crystal, symmetry, system, functional, remark, energy of CO2's fragments side by side in RPBE [eV]
NaNi34Zn23GaGe5 (001) surface, Cmmm, -, RPBE, "on the NaNi6Ge side of (001), next to Na and Ni", -1.43
Rh2InAl, Fm-3m, (110) surface, RPBE, "on (110), C next to Rh, O to Al, In and Rh", -0.29
YPd4Cu6Au2 (001) surface, Immm, -, RPBE, "on the YPd2Au2 side of (001), C next to Pd, O to Au, Pd and Y", 0.40
BaPdPtTlIn (112) surface, P4/nmm, -, RPBE, "on (112), C next to Pt, O to Ba, In and Pd", 0.14